Calculated properties

## Ba6AgBi2I3 [C2/m]
r2SCAN+rVV10 results
mean Bader basin volume (Ba): 32.1 Å³
mean Bader basin volume (Ag): 51.7 Å³
mean Bader basin volume (Bi): 61.6 Å³
mean Bader basin volume (I): 55.8 Å³